DFT results

Formula & Space group & Case & Functional & Remark & Result & measured \\
\hline
Ti$_5$Fe$_4$Sb$_4$ & R3m & - & DFT-PBE & - & highest spin moment of any atom 0.480 μB & - \\
Nd2FeScO6 & P4/mmm & on the lattice of La2FeScO6 & DFT-PBEsol & doubtful & highest spin moment of any atom 3.048 μB & - \\
Gd$_2$CuO$_4$ (gadolinium cuprate) & I4/mmm & -0.5% uniaxial strain along [001] & DFT-PBE & - & highest spin moment of any atom 6.768 μB; strain energy 0.295 meV per atom; stress along the uniaxial loading direction (positive for tension) -1.065 GPa & - \\
MnNiZn$_2$Te$_4$ & Pmm2 & +2% biaxial strain in the (001) plane & DFT-PBEsol & doubtful & highest spin moment of any atom 3.943 μB & - \\
In$_2$NiF$_4$ & I4/mmm & - & DFT-PBEsol & not the ground state & highest spin moment of any atom 1.683 μB & - \\
BiMn2ScO6 & R3 & - & DFT-PBE & - & highest spin moment of any atom 3.973 μB & - \\
Fe3SO6 & R3 & - & HSEsol & - & highest spin moment of any atom 4.017 μB & - \\
CaMn$_2$As$_2$ & P$\bar{3}$m1 & -1% biaxial strain in the (0001) plane & DFT-PBE & - & highest spin moment of any atom 3.573 μB; strain energy 1.711 meV per atom; mean in-plane stress (negative in compression) -1.123 GPa & - \\
Ti$_2$I$_3$Br$_3$ & Pm & - & PBE+D3(BJ) & - & highest spin moment of any atom 0.133 μB & - \\
Co$_{20}$Ga$_3$C$_6$ & Fm$\bar{3}$m & - & DFT-PBE & - & highest spin moment of any atom 1.160 μB & - \\
LuMn$_5$Sn & Pnma & - & DFT-PBE & - & highest spin moment of any atom 2.610 μB & - \\
MgCoO$_2$ & Pmc2$_1$ & -2.25% biaxial strain in the (001) plane, other dimensions held & DFT-PBEsol & - & highest spin moment of any atom 2.231 μB; mean in-plane stress (negative in compression) -7.333 GPa & - \\
K2Fe2V4O13 & C2/m & - & PBE+U & - & highest spin moment of any atom 4.300 μB & - \\
KNa$_3$MnO$_4$ & P$\bar{1}$ & - & PBE+U & - & highest spin moment of any atom 3.110 μB & - \\
Cr$_2$F$_3$Cl$_3$ & - & ultrathin sheet, +1.6% uniaxial strain in its plane, at right angles to a shortest lattice vector & DFT-PBEsol & - & highest spin moment of any atom 2.717 μB; strain energy 1.027 meV per atom; σ$_{2D}$ (uniaxial, tensile positive) 0.760 N/m & - \\
perovskite calcium manganite & Pnma & spins ferromagnetic & mBJ & - & highest spin moment of any atom 2.498 μB & CaMnO3 (orthorhombic perovskite, Pnma): ordered moment 2.75 μB (for Mn) \\
MoVS$_2$Se$_2$ & P3m1 & - & DFT (LDA) & - & highest spin moment of any atom 0.001 μB & - \\
Ag$_2$MnFeF$_7$ & Imma & - & PBE+U & - & highest spin moment of any atom 4.640 μB & - \\
scacchite (MnCl2) & R-3m & - & DFT-r2SCAN & not the ground state & highest spin moment of any atom 4.429 μB & - \\
Ti$_3$FeAl$_2$B & Fd$\bar{3}$m & - & DFT-PBE & - & highest spin moment of any atom 0.000 μB & - \\
MgFe$_{12}$Cd$_{12}$Al$_4$ & I$\bar{4}$3m & - & DFT-PBE & - & highest spin moment of any atom 2.370 μB & - \\
CoNi$_2$WO$_6$ & R3 & at 8 GPa & LAK & - & highest spin moment of any atom 2.623 μB & - \\
SrMn$_4$O$_6$ & P$\bar{4}$m2 & - & DFT-r2SCAN & - & highest spin moment of any atom 3.770 μB & - \\
CoZnO$_3$ & R$\bar{3}$ & -0.5% uniaxial strain along [0001] & PW91 & - & highest spin moment of any atom 0.658 μB & - \\
CdMnTe$_2$ & Pmmm & - & HSE03 & - & highest spin moment of any atom 4.444 μB & - \\
CdPb$_3$Cu$_2$O$_6$ & P4mm & - & rev-vdW-DF2 & doubtful & highest spin moment of any atom 0.113 μB & - \\
GaVGe2 & P3m1 & - & DFT-PBE & doubtful & highest spin moment of any atom 0.454 μB & - \\
KNaFeF$_4$ & I4mm & - & vdW-DF2 & - & highest spin moment of any atom 3.537 μB & - \\
CaCo$_2$C$_2$O$_7$ & R32 & - & DFT-r2SCAN & - & highest spin moment of any atom 2.510 μB & - \\
KMn4Fe3O12 & Im-3 & - & PBE+U & - & highest spin moment of any atom 4.260 μB & - \\
MnVO3 & R-3 & - & DFT-PBEsol & - & highest spin moment of any atom 4.044 μB & - \\
VFeP$_2$S$_6$ & C2 & +2% biaxial strain in the (001) plane & DFT (LDA) & - & highest spin moment of any atom 2.919 μB & - \\